{"formula": "BF3* → BF2* + F* on Ru(0001)", "xc": "harmonic transition-state theory on r2SCAN+rVV10//rev-vdW-DF2", "remark": "the same calculation in rev-vdW-DF2 missed its lab check on barriers", "log10 of the forward rate constant in s⁻¹ (200 °C)": 5.8, "log10 of the forward rate constant in s⁻¹ (300 °C)": 6.7, "log10 of the forward rate constant in s⁻¹ (400 °C)": 7.4, "log10 of the backward rate constant in s⁻¹ (300 °C, per site at unit coverages)": 10.5, "log10 of the reaction probability per collision from the gas (300 °C)": -5.3}
{"formula": "the reaction SiBrCH3* → CH3* + SiBr* on Si-terminated C49-TiSi2(021) (axes a < c < b)", "xc": "harmonic transition-state theory on RPBE//rev-vdW-DF2", "log10 of the forward rate constant in s⁻¹ (200 °C)": -1.4, "log10 of the forward rate constant in s⁻¹ (300 °C)": 1.1, "log10 of the forward rate constant in s⁻¹ (400 °C)": 2.8, "log10 of the backward rate constant in s⁻¹ (300 °C, per site at unit coverages)": -1.8}
{"formula": "C2H4* → CH2CH* + H* on Pt(111)", "xc": "harmonic transition-state theory on r2SCAN+rVV10//rev-vdW-DF2", "remark": "the same calculation in rev-vdW-DF2 missed its lab check on barriers", "log10 of the forward rate constant in s⁻¹ (200 °C)": 7.3, "log10 of the forward rate constant in s⁻¹ (300 °C)": 8.3, "log10 of the forward rate constant in s⁻¹ (400 °C)": 8.9, "log10 of the backward rate constant in s⁻¹ (300 °C, per site at unit coverages)": 6.5, "log10 of the reaction probability per collision from the gas (300 °C)": 0.0}
{"formula": "the reaction MoO(OH)Cl2* → MoO2Cl2* + H* on Si-terminated hexagonal MoSi2(10-11)", "xc": "harmonic transition-state theory on optB88-vdW//rev-vdW-DF2", "remark": "the same calculation in rev-vdW-DF2 missed its lab check on barriers", "log10 of the forward rate constant in s⁻¹ (200 °C)": 6.7, "log10 of the forward rate constant in s⁻¹ (300 °C)": 7.8, "log10 of the forward rate constant in s⁻¹ (400 °C)": 8.5, "log10 of the backward rate constant in s⁻¹ (300 °C, per site at unit coverages)": 1.1}
{"formula": "elementary step CH3N(CH2)CH3* → CH3N(CH2)CH2* + H* at the Al/Rh-terminated (110) surface of RhAl", "xc": "harmonic transition-state theory on rev-vdW-DF2", "remark": "this method missed its lab check on barriers", "log10 of the forward rate constant in s⁻¹ (200 °C)": 6.1, "log10 of the forward rate constant in s⁻¹ (300 °C)": 7.3, "log10 of the forward rate constant in s⁻¹ (400 °C)": 8.1, "log10 of the backward rate constant in s⁻¹ (300 °C, per site at unit coverages)": 6.0}
{"formula": "elementary step CCCHCHCC* → CCHCHCC* + C* on NiAl(110) with mixed Al/Ni termination", "xc": "harmonic transition-state theory on optB88-vdW//rev-vdW-DF2", "remark": "the same calculation in rev-vdW-DF2 missed its lab check on barriers", "log10 of the forward rate constant in s⁻¹ (200 °C)": -6.3, "log10 of the forward rate constant in s⁻¹ (300 °C)": -3.0, "log10 of the forward rate constant in s⁻¹ (400 °C)": -0.7, "log10 of the backward rate constant in s⁻¹ (300 °C, per site at unit coverages)": 1.6}
{"formula": "reaction Rh(Me-amd)(CO)* → Rh(CO)* + Me-amd* on Si-terminated MnP-type RhSi(011) (axes b < a < c)", "case": "Me-amd: N,N'-dimethylacetamidinate", "xc": "harmonic transition-state theory on optB88-vdW//rev-vdW-DF2", "remark": "the same calculation in rev-vdW-DF2 missed its lab check on barriers", "log10 of the forward rate constant in s⁻¹ (200 °C)": 8.0, "log10 of the forward rate constant in s⁻¹ (300 °C)": 8.7, "log10 of the forward rate constant in s⁻¹ (400 °C)": 9.3, "log10 of the backward rate constant in s⁻¹ (300 °C, per site at unit coverages)": 8.8}
{"formula": "elementary step OC(O)C(O)O* → 2CO2* on the Cu(111) surface", "xc": "harmonic transition-state theory on optB88-vdW//rev-vdW-DF2", "remark": "the same calculation in rev-vdW-DF2 missed its lab check on barriers", "log10 of the forward rate constant in s⁻¹ (200 °C)": 7.2, "log10 of the forward rate constant in s⁻¹ (300 °C)": 8.5, "log10 of the forward rate constant in s⁻¹ (400 °C)": 9.5, "log10 of the backward rate constant in s⁻¹ (300 °C, per site at unit coverages)": -3.9}